* the gas-phase reaction Ga(tfac) → Ga + tfac, tfac: trifluoroacetylacetonato: PBE0-D3(BJ) minimum Ga-O distance to the leaving ligand in the reactant 2.057 Å, longest Ga-O bond length to the leaving ligand in the reactant 2.063 Å, total Wiberg-Mayer bond index to the leaving ligand 0.96, atoms-in-molecules (AIM) charge on the leaving ligand in the reactant -0.76 e, non-ZPE-corrected dissociation energy to fragments in their unrelaxed geometries 482 kJ mol⁻¹